First-principles data

CCSD(T) at the basis limit run on SiH(OH) insertion into H3CH2Si-SH finished: energy barrier of the insertion reaction = 11.42 kJ mol⁻¹, reaction energy ΔE = -180.64 kJ mol⁻¹